First-principles data

Formula, Symmetry, System, Functional, Remark, Result
beta-gallium sesquioxide, "C2/m, #12", "lithium–nitrogen defect pair (Li_{Ga}–N_{O}), charge 0, spin 1/2, on the O site with 3 Ga at a mean 1.91 Å and the Ga site with 6 O at a mean 2.00 Å, about C1 symmetry, nucleus: O with 3 Ga at 1.83 to 1.99 Å, 2.63 Å from the atom with the most spin", HSE06 hybrid DFT, -, ¹⁷O Fermi contact term -7.04 MHz; electron–nuclear dipolar coupling constant T for ¹⁷O (A∥ = A_iso + 2T) -3.94 MHz; oxygen-17 quadrupole coupling constant (QCC) 5.11 MHz; η_Q 0.66; local spin population from Voronoi analysis 0.021 electrons; site-projected net spin of s character (PAW sphere) 0.001 electrons
clean Ru(0001) surface, -, "band of the bend of CH bonded to two C and Co (the 2nd highest in wavenumber of 6 such; one mode per cell) at the reacting site after the step CoCp(CO)2 → Co(C5H5)(CO)* + CO*, cell area 1.0 nm²", r2SCAN+rVV10, such values missed their lab check in r2SCAN+rVV10; the product may have lower forms, band position (harmonic approximation) 1272 cm-1; harmonic wavenumber after deuteration (H → D) 998 cm-1
a free-standing (010) film of 2 cation layers cut from polar orthorhombic (Pca21) ZrO2, -, "polar axis c, bare", r2SCAN on r2SCAN+rVV10 geometries, not checked against measurements; it may have no barrier to the lower form; only metastable, surface energy γ (mean of both faces) 1.7 J m⁻²; E − E(bulk monoclinic P21/c) 1481.0 meV per cation
"amorphous multicomponent oxide with In, Ga and Zn cations in a mole ratio of 1:3:2", -, "Ga atom (bonded to 4 O; 2.60 Å from the defect) at an O vacancy (charge +2; the missing O was bonded to 2 Ga and 1 Zn; nearest metals Ga at 1.9 Å, Zn at 2.6 Å, Ga at 2.6 Å, Ga at 3.3 Å and Zn at 3.4 Å)", r2SCAN meta-GGA, such values missed their lab check; a learned potential made the glass, ⁷¹Ga quadrupolar coupling constant C_Q 37.2 MHz; asymmetry parameter η of the electric field gradient tensor 0.81
a single Mn adatom on Cu(100) under 3% of biaxial compression, -, -, RPBE, not checked against measurements, "E_d (hopping, easiest direction) 0.377 eV"
Aurivillius-phase strontium bismuth tantalum oxide, "Cmc2₁, #36", strontium-site cerium, r2SCAN with HSE06 band edges, a further charge may be stable; not checked against measurements, maximum stable charge state 2 e
(101) surface of α-cristobalite SiO₂ with 4.9 Q³ silanols/nm², -, "band of the symmetric Mo-Cl stretch of Cl bonded to Mo (one mode per cell) at the reacting site after the step O-MoCl4* + N2H4 → O-MoCl3(NHNH2)* + HCl (earlier: MoCl5 binds at O-H and loses Cl as HCl), cell area 1.6 nm²", r2SCAN+rVV10, "the product may have lower forms; less sure, as it couples to atoms that were held", participation of the named motion in the band 73 %
amorphous In-Ga-Zn oxide (In:Ga:Zn = 1:1:4), -, "H atom (neighbours Zn at 1.86 Å (which has 3 O), Zn at 1.90 Å (4 O), In at 1.90 Å (4 O); nearest O at 2.46 and 2.65 Å) at an O vacancy holding one H (charge +1; as H on metal; the missing O was bonded to 2 In and 2 Zn; nearest metals In at 1.9 Å, Zn at 2.0 Å, Zn at 2.2 Å, In at 3.0 Å and Ga at 3.0 Å)", r2SCAN meta-GGA, "such values missed their lab check, which had only other elements; a learned potential made the glass; the sign means little, as η is near 1", ²H QCC (C_Q) 0.041 MHz; asymmetry parameter η of the electric field gradient tensor 0.91
H interstitial in 4:1:1 (In:Sn:Zn) amorphous In-Sn-Zn oxide, -, "N = 150 atoms, sample 1", DD-PBE0 + transition-state theory with r2SCAN prefactors, "a learned potential made the glass; the activation energy is too high, to judge by measurements on In-Ga-Zn oxides", "E_a of defect diffusion in charge state +1, 100–400 °C 1.11 eV; log10 of the diffusion pre-exponential factor D_0 in cm²/s, charge state +1, 100 to 400 °C -1.2"
bare rutile SnO2(110), -, "ordered monolayer of the alcohol C8H18O (R-OH → RO* + H*, R = octyl, H* on a surface anion)", r2SCAN+rVV10 on rev-vdW-DF2 geometries, "not checked against measurements; sensitive to the slab's thickness; a small difference, which magnifies errors", "reaction energy ΔE_r per molecule inserted into the monolayer (from 2.33 to 3.11 molecules/nm², negative if downhill) -2.0 eV"
oxygen-vacancy–sulfur complex near the interface of Al₂O₃-capped GaN(0001), -, "a-Al₂O₃/GaN(0001) Ga-face, interface 1, 0.8 Å into the a-Al₂O₃", HSE06 hybrid DFT, one site in one model; this method missed its lab check, "isotropic S-33 hyperfine coupling constant of the atom with the largest spin density, charge state +1 15.6 MHz"
single Ru adatom at a close-packed step on the Pt(100) surface, -, -, transition-state theory on PBEsol with r2SCAN+rVV10's prefactor, "the same calculation in r2SCAN+rVV10 missed its lab check on barriers; the prefactor is assumed, and may be tenfold off", Γ_ex per path for step descent at 25 °C 11000 s⁻¹; Γ_ex per path for step descent at 100 °C 570000 s⁻¹; Γ_ex per path for step descent at 250 °C 4.9e+07 s⁻¹; Γ_ex per path for step descent at 400 °C 5.8e+08 s⁻¹
ruthenium monoaluminide, "Pm3̄m, #221", "bismuth diffusion by exchange with a vacancy, Ru-site substitutional–vacancy pair, vacancy also on the Ru site", r2SCAN meta-GGA, not checked against measurements; an upper bound; activation energies built on it missed their lab check, "3D migration barrier 2.47 eV; highest transition-state energy among the impurity hops, referenced to the ground-state impurity–vacancy complex 1.93 eV"
gas-phase proton-transfer reaction Ta(OH)₂Cl₃ + H₂O → Ta(OH)₃Cl₂ + HCl, -, -, PW6B95-D3(BJ)//ωB97X-D3(BJ), the same calculation in ωB97M-V missed its lab check on activation energies; the saddle lies below the separated products, "ΔH‡ (298 K, singlet path, vs. separated reactants) 2.3 kJ mol⁻¹"
zinc-blende GaAs, F-43m, "Si on As's site next to Sn on Ga's site, charge 0, atom: Sn with 1 Si at 2.53 Å and 3 As at 2.61 Å, part of the defect", PBEsol ΔSCF on r2SCAN geometries, "such values missed their lab check, which had only other elements; one k-point can split like atoms by about 0.3 eV", Sn 3d XPS chemical shift vs. Sn on the Ga site (q = +1) -0.53 eV
wurtzite Ga₀.₆₇Sc₀.₃₃N(0001) film sandwiched between Hf-terminated HfN(111) electrodes under short-circuit conditions, -, "film 8 cation layers thick, zigzag-chain ordering of the rarer cation, NaCl-type HfN coherently strained to the film, monodomain, layers numbered from the interface at the tail of P", r2SCAN+rVV10, not checked against measurements; an interface reacted, N(E_F) in cation plane 7 0.13 per eV per cation; N(E_F) in cation plane 8 0.33 per eV per cation
Ge at the Σ5 (310)[001] symmetric tilt grain boundary in fcc Ir, -, "substituting for Ir 2.3 Å from the boundary plane, one solute atom per 0.94 nm²", r2SCAN meta-GGA, this method missed its lab check, E_seg relative to a substitutional site in bulk Ir (negative if bound) -0.35 eV
indium monophosphide, "F4̄3m, #216", "ordered C-for-P substitution (1 per 8 P sites), F4̄3m In₈P₇C cell, zero net charge, (111)[112̄] shear deformation with all other strains free to relax", HSE06 on r2SCAN geometries, on a coarse k-mesh that may miss the band edges, HOMO–LUMO gap at the maximum r2SCAN stress (zero if the dopant introduces carriers) 0.00 eV
the product complex of the gas-phase protolysis InCp + PH3 → In(PH2) + CpH, -, singlet, ωB97X-D3(BJ), -, H–C separation for the bond created by the reaction 1.10 Å; MBO(H–C) for the bond formed during the reaction 0.92
amorphous In-Ga-Zn oxide (In:Ga:Zn = 1:2:1), -, "O atom (bonded to 1 In, 1 Ga and 1 Zn; 2.64 Å from the defect) at an O vacancy holding one H (charge +1; as H on metal; the missing O was bonded to 1 In and 2 Ga; nearest metals Ga at 1.9 Å, In at 2.1 Å, Ga at 2.4 Å, Zn at 2.8 Å and In at 3.6 Å)", r2SCAN meta-GGA, such values missed their lab check; a learned potential made the glass, C_Q (e²qQ/h) of ¹⁷O 2.55 MHz; asymmetry parameter η of the electric field gradient tensor 0.86
rutile magnesium difluoride, "P4₂/mnm, #136", magnesium-site iridium, r2SCAN with HSE06 band edges, "spin-orbit coupling matters here, and is left out; less sure for a partly filled d or f shell; a charge may not be stable; an unsure finite-size correction; the host's gap may be too narrow", (2-/3-) triple acceptor level above the valence band 9.34 eV; (2-/3-) triple acceptor level below the conduction band 0.12 eV
3C-SiC, F-43m, "W on Si's site, 3C polytype, charge 0, spin 1, about Td symmetry, nucleus: C with 3 Si at 1.87 Å and 1 W at 2.03 Å, 2.03 Å from the atom with the most spin, mean of 4 alike", HSE06 hybrid DFT, -, ¹³C Fermi contact term a -14.0 MHz; ¹³C anisotropic hyperfine parameter b (A∥ = a + 2b) -0.20 MHz; local spin population from Voronoi analysis 0.048 electrons; site-projected net spin of s character (PAW sphere) -0.004 electrons; local p-channel spin population (PAW-sphere projection) -0.015 electrons
zircon-type ZrSiO₄, -, interstitial phosphorus atom, G0W0 from r2SCAN + r2SCAN relaxation energies, a lower state may be missing; the guest may have taken a host atom's site; an unsure finite-size correction; the host's gap may be too narrow; not converged with the cell's size; not checked against measurements, (5+/3+) transition level above the valence band 2.86 eV
In2O3 (Ia-3) with Bi on 6.25% of the In sites (1.9×10²¹ cm⁻³), -, "periodic array of neutral dopants, site beside 6 O, at the undoped r2SCAN lattice, site symmetry -3, no spin-orbit coupling", HSE06 on r2SCAN geometries, "not checked against measurements; another form is close in energy, and other methods may prefer it", "ΔE_VBM (doped minus undoped, host cores aligned) -0.058 eV; VBM spectral weight 95 %; atom-projected weight of Bi at the valence band edge E_V 0.3 %"
bare amorphous Al2O3, -, "one impact of a neutral 25 eV Ar atom, incident along the normal, aimed at a point 0.1 Å from the highest atom, which is O, on a line that passes 0.10 Å from O at the top and 1.49 Å from Al 0.5 Å below the top, slab at 0 K", r2SCAN meta-GGA, "not checked against measurements; one trajectory, not a mean; a learned potential made the glass", lasting change in total energy on going from the undisturbed target and free incident particle to the relaxed target plus any departed particles at rest 0.69 eV
bulk Ge (Fd-3m) containing Cd_Ge defects at a site fraction of 0.781% (3.4×10²⁰ cm⁻³), -, "periodic dopants in the neutral charge state, undoped r2SCAN lattice vectors, spin-orbit effects omitted, bottom of the conduction band taken at L", r2SCAN meta-GGA, not checked against measurements, doping-induced energy shift of the bottom level of the split CB edge manifold 0.023 eV; lowest-sublevel spectral weight of the split conduction band minimum (CBM) 74 %; doping-induced energy shift of the second level from the bottom of the split CB edge manifold 0.104 eV; spectral weight of the second-lowest level of the split conduction band edge 18 %
a single Rh adatom on monolayer 1T-HfS2, -, -, HSE06+D3(BJ)//r2SCAN+rVV10, the same calculation in r2SCAN+rVV10 missed its lab check on metal adatoms, ΔE_ads from the free atom (negative = exothermic) -3.944 eV
the reaction AlH(CH3)* → Al(CH3)* + H* on Al-terminated Ni2Al3(10-11), -, -, harmonic transition-state theory on optB88-vdW//rev-vdW-DF2, the same calculation in rev-vdW-DF2 missed its lab check on barriers, "log10 of the forward rate coefficient in s⁻¹ at 200 °C 10.8; log10 of the forward rate coefficient in s⁻¹ at 300 °C 11.2; log10 of the forward rate coefficient in s⁻¹ at 400 °C 11.5; lg(k_rev/s⁻¹) at 300 °C, site-normalised, unit coverages 9.7"
gaseous Mg(EtCp), -, name: (ethylcyclopentadienyl)magnesium, binary-encounter-Bethe (BEB) theory on Hartree-Fock orbitals with an ωB97M-V threshold, this method missed its lab check, σ_max (total electron-impact ionization) 19.3 Å²
the gas-phase oxidative addition Ru(CO)3 + CH3CH2I → Ru(C2H5)I(CO)3, -, -, ωB97M-V//ωB97X-D3(BJ), this method missed its lab check on transition metals' reaction enthalpies, "ΔG_rxn (100 °C, 1 bar) -168.2 kJ mol⁻¹; ΔG_rxn (200 °C, 1 bar) -148.3 kJ mol⁻¹; ΔG_rxn (300 °C, 1 bar) -128.6 kJ mol⁻¹; ΔG_rxn (400 °C, 1 bar) -109.0 kJ mol⁻¹"
the reaction N2H4* → NH2NH* + H* on Mo(110) precovered with 2.3 acac per nm², -, "1.75 nm² cell, acac: acetylacetonate", harmonic transition-state theory on optB88-vdW//rev-vdW-DF2, the same calculation in rev-vdW-DF2 missed its lab check on clean surfaces' barriers; the layer has a lower arrangement that the search missed; any barrier to entering the layer is left out, decadic logarithm of the reactive sticking coefficient at 300 °C in the absence of blocking by the layer 0.0
a-Ga-Zn-O (cation ratio Ga:Zn = 1:5), -, "Zn atom (bonded to 4 O; 3.51 Å from the defect) at an O vacancy holding one H (charge -1; as H on metal; the missing O was bonded to 1 Ga and 3 Zn; nearest metals Ga at 1.7 Å, Zn at 1.8 Å, Zn at 2.3 Å, Zn at 2.6 Å and Zn at 3.1 Å)", r2SCAN meta-GGA, "such values missed their lab check; a learned potential made the glass; it may ionize in a larger cell; metals trap two of the electrons, and in HSE06 such forms are almost never as stable as charge +1", ⁶⁷Zn quadrupole coupling C_Q (eQV_zz/h) -23.8 MHz; asymmetry parameter η of the electric field gradient tensor 0.49